Calculated properties

gas-phase ion-pair formation e⁻ + Si(NH2)(NMe2) → Si(NH2)⁺ + NMe2⁻ + e⁻ by CCSD(T)//ωB97X-D3(BJ) (remark: not checked against measurements) -> thermochemical threshold at 0 K 10.10 eV
gas-phase dissociative electron attachment e⁻ + SeHPh → SePh⁻ + H by B2GP-PLYP-D3(BJ)//ωB97X-D3(BJ) (remark: not checked against measurements) -> thermochemical threshold at 0 K 0.76 eV
gas-phase dissociative electron attachment e⁻ + Hdmpd → CH3CCHC(CH2)CH3 + CH3⁻, parent molecule: 2,4-dimethyl-1,3-pentadiene by ωB97M-V//ωB97X-D3(BJ) (remark: not checked against measurements) -> thermochemical threshold at 0 K 4.05 eV
gas-phase dissociative ionization e⁻ + ZrCp(OH)3 → Zr(OH)3⁺ + Cp + 2 e⁻ by B2GP-PLYP-D3(BJ)//ωB97X-D3(BJ) (remark: not checked against measurements) -> thermochemical threshold at 0 K 10.41 eV
gas-phase dissociative electron attachment e⁻ + SiH3CH2SiH2Me → CH3SiH2CH2SiH2 + H⁻, parent molecule: 1,3-disilabutane by ωB97M-V//ωB97X-D3(BJ) (remark: not checked against measurements) -> thermochemical threshold at 0 K 3.16 eV
FeF + F⁻ channel of DEA to gaseous FeF2 by PBE0-D3(BJ)//ωB97X-D3(BJ) (remark: not checked against measurements; a ground state's spin is unsure) -> thermochemical threshold at 0 K 2.36 eV
the gas-phase dissociative electron attachment e⁻ + BMe2(NMe2) → BMe(NMe2) + CH3⁻ by ωB97M-V//ωB97X-D3(BJ) (remark: not checked against measurements) -> thermochemical threshold at 0 K 4.36 eV
gas-phase DI channel e⁻ + ReO2F → 2e⁻ + ReOF⁺ + O by ωB97M-V//ωB97X-D3(BJ) (remark: not checked against measurements) -> thermochemical threshold at 0 K 15.99 eV